Computed values

crystal	functional	remark	grain boundary energy (γ<sub>gb</sub>) [J m⁻²]	interfacial excess volume per unit area [angstrom]
Σ13 (431)[-111] symmetric tilt grain boundary in fluorite NiSi2	r2SCAN meta-GGA	not checked against measurements	0.985	0.37